{"compound": "a shorted capacitor of polar (Pca21) Hf0.5Zr0.5O2 (111) between Pt(111) electrodes", "system": "6 cation planes thick, ordered alloy, fcc Pt strained to fit the film, abrupt single-domain model, polarization counted from cubic fluorite, with 1/2 H added for each outermost cation at its top interface, polarized toward the top interface, at the interface that the polarization points toward", "method": "r2SCAN+rVV10", "remark": "not checked against measurements; an electrode reconstructed", "areal density of O-H bonds [per nm²]": 2.2, "shortest length of O-H bonds [Å]": 1.01, "mean length of O-H bonds [Å]": 1.01}